HgSiN₂ (space group R3̄m, rhombohedral), pressurized to 2.5 GPa; PBE+rVV10L (remark: doubtful); DOS within ~0.2 eV of EF: 0.079 states/eV per atom